Simulation summary

InGaZnO4 in the amorphous state, O atom (bonded to 2 In and 2 Ga; 3.15 Å from the defect) at an O vacancy holding two H (charge 0; as two H on metals; the missing O was bonded to 2 In, 1 Ga and 1 Zn; nearest metals Ga at 2.1 Å, In at 2.2 Å, Zn at 2.3 Å, In at 2.5 Å and Zn at 3.2 Å); LAK on r2SCAN geometries (remark: such values missed their lab check; a learned potential made the glass); C_Q(¹⁷O) 3.53 MHz